GaRu3Ge2(131) slab (#65), sites: 2
functional: RPA, on RPBE's structures
adsorption energy of CO in the RPA: -1.58 eV

PaPdGa5 (P4/mmm), (001) surface, sites: 2
functional: RPA, on RPBE's structures
adsorption energy of CO in the RPA: -0.69 eV

Au4Pd4NiTa(100) slab (#12)
functional: RPA, on RPBE's structures
adsorption energy of CO in the RPA: -0.38 eV

Ir2Mg2Sc(001) slab (#139), sites: 2
functional: RPA, on RPBE's structures
adsorption energy of CO in the RPA: -0.19 eV